Calculated properties

Al2SiO5 on GaN(0001), Ga atom (bonded to 1 H at 1.78 Å and 4 N at 1.97 to 2.02 Å; bonded to the added H; 4.2 Å into the GaN from the interface at the N face (000-1) of GaN) at interstitial H (charge -1; 4.9 Å into the GaN from the interface at the N face (000-1) of GaN) in a stack by r2SCAN ΔSCF on HSE06 geometries (remark: atoms' shifts narrowly missed their lab check; one small model of the interface) → Ga 2p core-level shift (CLS) referenced to the same atom in the defect-free cell -0.77 eV
Al3Ru2 (I4/mmm), substrate-free layer, 1.31 nm thick, parallel to the (110) plane, number of atomic layers N = 6 by r²SCAN → density of states at the Fermi level 0.481 states/(eV atom)
amorphous GaF3, reaction Ga(PMe3)* + 3 F* → Ga vacancy + GaF3(PMe3)(g) at a top Ga atom (originally bonded to 5 F), 1.39 nm² cell by ωB97M-V//r2SCAN+rVV10 (remark: not checked against measurements; a state may be metastable; one site of one small amorphous model) → desorption energy of the volatile etch product 3.08 eV
SiH3SiH2SiH2* on Si-terminated C54-TiSi2(111) with 1.7 preadsorbed C6H6* per nm², in-plane cell area 1.82 nm² by rev-vdW-DF2 (remark: an adsorbed state may be short-lived) → shortest bond from adsorbate Si to surface Si 2.72 Å, shortest interfacial Si–Ti bond, adsorbate Si to surface Ti 2.74 Å, shortest interfacial H–Ti bond, adsorbate H to surface Ti 1.85 Å, longest intra-adsorbate Si-H bond length 1.73 Å, longest Si-Si bond length in the adsorbate 2.38 Å
beta-Ga2O3 (C2/m), Fe_Ga–N_O pair, charge +1, spin 5/2, on the Ga site with 6 O at a mean 2.00 Å and the O site with 3 Ga at a mean 1.87 Å, about Cs symmetry, nucleus: O with 2 Ga at 1.83 to 1.95 Å and 1 Fe at 1.94 Å, 1.94 Å from the atom with the most spin, mean of 2 alike by HSE06 → ¹⁷O A_iso -13.7 MHz, uniaxial hyperfine constant b of the oxygen-17 nucleus (A∥ = a + 2b) -2.08 MHz, C_Q(¹⁷O) 4.05 MHz, asymmetry parameter η 0.64, site spin magnetisation (Voronoi-cell integration) 0.145 electrons, spin-up minus spin-down s occupation in the atom's PAW sphere 0.008 electrons
C2H5 adsorbed on the (111) face of iridium already covered with 1.9 cyclopentadienyl ligands per square nanometer, in-plane cell area 1.61 nm² by optB88-vdW//rev-vdW-DF2 (remark: the same calculation in rev-vdW-DF2 missed its lab check on clean surfaces; the layer has a lower arrangement that the search missed; the clean surface's cell may differ in width) → ΔE_ads relative to the clean surface (positive = weaker adsorption) -0.05 eV
AlN, S_N–Si_Al pair, charge +1, spin 1/2, about Cs symmetry, nucleus: Al with 4 N at 1.88 to 1.91 Å, 3.17 Å from the atom with the most spin, mean of 2 alike by DD-PBE0 on HSE06 geometries → ²⁷Al C_Q 2.34 MHz, site spin magnetisation (Voronoi-cell integration) 0.011 electrons
splitting of chemisorbed CH2NH into adsorbed CHNH and a hydrogen adatom on Al-terminated NiAl(100) by harmonic transition-state theory on optB88-vdW//rev-vdW-DF2 (remark: the same calculation in rev-vdW-DF2 missed its lab check on barriers) → log10 k_f(200 °C) in s⁻¹ 6.3, log10 k_f(300 °C) in s⁻¹ 7.5, log10 k_f(400 °C) in s⁻¹ 8.4, log10 of the reverse rate constant in s⁻¹ at 300 °C, per site at unit coverages 3.6, log10 of the reactive sticking coefficient at 300 °C 0.0
zinc-blende GaP (F-43m), N on P's site next to Te on P's site, charge +1, Cs symmetry by PBEsol at r2SCAN's lattice → average distance between the defect N and its 4 neighbouring Ga atoms in a supercell of 64 lattice sites sampled at a single k-point 2.052 Å
alpha-Al2O3 (R-3c), Bi on Al's site, charge -1, spin 1/2, about C3 symmetry, nucleus: Bi with 3 O at 2.14 Å, part of the defect and with the most spin by DD-PBE0 on HSE06 geometries → site spin magnetisation (Voronoi-cell integration) 0.496 electrons
molybdenum diffusion along the CSL heterointerface of Ru(0001) and Ti-terminated TiN(111), near-coincidence 16:13 cell, rotated through 13.9°, TiN layer under 0.3% and 0.3% in-plane strain by RPBE (remark: the same calculation in r2SCAN missed its lab check; an idealized interface) → ΔE_sub of Mo relative to the most stable Mo state there 0.00 eV, relative energy of the substitutional Mo–vacancy pair on Ru sites, referenced to the most stable Mo state there 1.58 eV
gas-phase reaction RhH(PF3)4 + HCl → RhCl(PF3)4 + H2 by ωB97X-D3(BJ) → Rh-Cl bond length in the first product (bond formed by the reaction) 2.37 Å, Mayer bond order between the newly bonded Rh and Cl atoms in the first product 0.80, Hirshfeld charge of Rh in the first product 0.02 e, d(H–H) of the new bond in the second product 0.76 Å, order of the new H–H bond in the second reaction product from Mayer analysis 1.00
cubic Y2O3 (Ia-3), point defect F_O, overall spin moment 0 μB when the defect charge is +1, 1 μB when it is 0 by r²SCAN (remark: such values missed their lab check) → lattice relaxation energy in charge state +1, starting from the relaxed structure of charge state 0 1.32 eV, HR factor, q = +1, starting at the q = 0 geometry 36, effective mode energy in charge state +1, one-dimensional +1/0 configuration coordinate 32 meV, effective mode energy in charge state 0, one-dimensional +1/0 configuration coordinate 32 meV
Rh(hfac)(CO)2* → Rh(CF3C(O)CC(CF3)O)(CO)2* + H* on Rh(211) with 5.6 NH nm⁻² preadsorbed, 1.78 nm² cell, hfac: hexafluoroacetylacetonate by RPBE//rev-vdW-DF2 → saddle-point energy with respect to the gaseous reactant 1.76 eV
gas-phase SiH2I2···Al(CH3)2Cl adduct formed prior to ligand exchange to SiHClI2 and AlH(CH3)2, S = 0 by ωB97M-V//ωB97X-D3(BJ) (remark: not checked against measurements) → enthalpy change from the free reactants at 298 K -31.8 kJ/mol
the gas-phase oxidative addition NbCp(CO)3 + SiH2Cl2 → NbH(SiHCl2)Cp(CO)3 by PW6B95-D3(BJ)//ωB97X-D3(BJ) (remark: the same calculation in ωB97M-V missed its lab check on transition metals' reaction enthalpies) → enthalpy of reaction at 298 K -131.8 kJ/mol
bare Ti(0001), ordered monolayer of the phosphonic acid C18H39O3P (R-PO(OH)2 → RPO3H* + ½ H2, R = octadecyl), 4.49 molecules per nm², 1 per cell by rev-vdW-DF2 (remark: this kind of calculation missed its lab check; r2SCAN+rVV10's magnetism here may be an artefact; such changes were mostly too negative; without spin, though the layer may be magnetic) → work-function modification Δϕ due to the coating -2.10 eV
amorphous HfO2 surface at a coverage of 6.7 OH per nm², N atom (in C9H17N2Zr; bonded to 2 C and Zr) of the adsorbed product of the step O-H* + ZrCp(NMe2)3 → O-Zr(C5H5)(NMe2)2* + HNMe2, coverage 0.84 × 10¹⁴ cm⁻² by r2SCAN+rVV10 (remark: one small patch, and a learned potential made the glass; the product may have lower forms) → N–C bond length 1.45 Å, N–Zr bond length 2.10 Å, perpendicular height above the outermost heavy atom of the adsorbate-free substrate 2.0 Å
amorphous indium gallium zinc oxide with an atomic ratio of In:Ga:Zn = 1:3:6, O atom (bonded to 1 In and 3 Zn at 1.90 to 2.21 Å), pristine structure from quench run 8 by LAK on r2SCAN geometries (remark: such values missed their lab check; a learned potential made the glass) → ¹⁷O quadrupole coupling constant (C_Q) -2.53 MHz
(0001) face of alpha-quartz SiO2 bearing 9.7 geminal silanols per square nanometer, etch step (*O)SiF3 + HF(g) + MeOH(g) → *OH + CH3OH(g) + SiF4(g) (HF breaking the last Si-O back bond, with MeOH as the proton's relay; once the site has reacted with 1 HF), simulation cell of 1.44 nm² by HSE06-D3(BJ)//r2SCAN+rVV10 with a CCSD(T) cluster correction (remark: r2SCAN+rVV10 missed its lab check on barriers) → forward barrier from the adsorbed state 1.35 eV, transition-state energy minus the sum of the isolated reactant energies 0.11 eV, E(TS) − E(adsorbed products) 0.87 eV, overall energy barrier (largest increase from any state to a subsequent one, including desorption) 1.35 eV
amorphous indium gallium zinc oxide with an atomic ratio of In:Ga:Zn = 1:3:2, O atom (bonded to 1 Ga and 2 Zn; 2.34 Å from the defect) at interstitial H (charge -1; as H on metal; nearest metals Zn at 1.6 Å, Ga at 1.9 Å, Ga at 2.7 Å, Zn at 2.7 Å and Zn at 3.6 Å) by LAK on r2SCAN geometries (remark: such values missed their lab check; a learned potential made the glass; usually not the lowest form at this charge) → ¹⁷O quadrupole coupling constant (C_Q) 5.16 MHz
a-Ga-Zn-O (cation ratio Ga:Zn = 1:2), O atom (bonded to 1 Ga and 3 Zn; 2.77 Å from the defect) at an O vacancy holding one H (charge -1; as H on metal; the missing O was bonded to 1 Ga and 2 Zn; nearest metals Zn at 1.5 Å, Ga at 1.6 Å, Zn at 1.9 Å, Ga at 3.2 Å and Zn at 3.2 Å) by r²SCAN (remark: such values missed their lab check; a learned potential made the glass; metals trap two of the electrons, and in HSE06 such forms are almost never as stable as charge +1) → ¹⁷O quadrupole coupling constant (C_Q) -3.66 MHz, electric field gradient asymmetry parameter 0.45
NaCl-type MgO supercell (16 f.u.) with 2 B substituting for Mg and 1 Mg vacancy, lowest arrangement found, stress-free, space group Fmm2, pseudocubic axes a ≤ b ≤ c by LDA (remark: the same calculation in PBEsol on the r2SCAN+rVV10 structure missed its lab check) → optical dielectric constant along the a axis 3.04, ε^∞_bb 3.04, ε_∞ along c 3.06
Nb4N3 (I4/mmm), V migration by the vacancy mechanism, on Nb's site, paired with a vacancy of Nb by PBEsol on r2SCAN geometries → m_V at the TS 0 Bohr magnetons
defect complex V_O + 2 H near the heterointerface of an amorphous HfO2 film on amorphous InGa3Zn2O8, 0.7 Å from interface 1 on the amorphous InGa3Zn2O8 side by HISS (remark: one site in one model; the glass itself may hold the carrier; the passivant doesn't stay bonded at the defect; includes a wider rearrangement of the stack; the same calculation in HSE06 missed its lab check) → (+4/+2) charge transition level above the a-InGa3Zn2O8 VBM 3.61 eV
O vacancy near the interface of a SiO2 layer on the polar faces of GaN, 6.1 Å into the amorphous SiO2 from interface 1, the Ga face, (0001), of GaN against SiO2, total charge 0, reaction: Si-Si + a free H atom → Si• + H-Si, or a bridge of H by r2SCAN+rVV10 (remark: one path at one site in one model; the start was held apart, and is no minimum; not checked against measurements) → E_FS − E_IS -1.91 eV
ordered Hf0.5Zr0.5O2 (Pc), point defect Ag_Hf, overall spin moment 1 μB when the defect charge is 0, 0 μB when it is -1 by HSE06 (remark: the host also self-traps holes; such energies were too low in their lab check) → vertical luminescence energy for valence-band hole capture, initial defect charge -1 0.22 eV, vertical valence-band-to-defect transition energy, initial charge 0 2.51 eV
N dangling bond back-bonded to two Si with F added, near the interface of Si3N4 with the polar faces of Al0.25Ga0.75N, interface 2, Al0.25Ga0.75N (000-1) (N face)/amorphous Si3N4, d = 4.6 Å into the Si3N4 by HISS (remark: one site in one model; the site was built around H, so may be tight; a lower structure may be missing; the passivant doesn't stay bonded at the defect; the defect moves or rebonds away from this site; not checked against measurements) → passivation reaction energy E_r (products minus reactants) using F2 molecules as the reference, with the Fermi level halfway between the Al0.25Ga0.75N band edges -1.46 eV, passivation reaction energy (negative if exothermic) from HF, releasing 1/2 H2, Fermi level at mid-gap of Al0.25Ga0.75N 1.58 eV
C at the Σ3 (110) twist grain boundary in bcc W, one solute atom per 0.85 nm² by GGA-PBEsol (remark: only its sign in r2SCAN was checked against measurements) → ΔW_sep per solute atom (Rice-Wang), as-cleaved solute site, negative for embrittlement -0.62 eV
an intermediate of the gas-phase ligand exchange MoBr4 + BCl3 → MoBr3Cl + BBrCl2, triplet, with both the old and the new bonds by ωB97X-D3(BJ) → relative entropy at 298 K and 1 bar (vs. separated reactants) -140.5 J/(mol K), Hirshfeld charge of the first reactant fragment 0.11 e, α minus β electron population on the first reactant's atoms 1.95
OsAl (Pm-3m), Co migration by the vacancy mechanism, on Os's site, paired with a vacancy of Os, rich limits set by the pure elements or spontaneous vacancies, ignoring other compounds by optB86b-vdW on r2SCAN geometries (remark: the same calculation in r2SCAN missed its lab check; an upper bound; diffusion in real samples may be far faster) → E_a for diffusion, equilibrium c_v, Os-rich 4.15 eV, E_a for diffusion, equilibrium c_v, Al-rich 3.41 eV
monoclinic ZrO2 (P21/c), Cd on Zr's site, net spin 1 μB at charge -1 and 0 μB at charge -2 by DD-r2SCAN (remark: one charge is never the lowest (negative U)) → (-/2-) charge transition level above the VBM 1.46 eV, (-/2-) charge transition level below the CBM 4.55 eV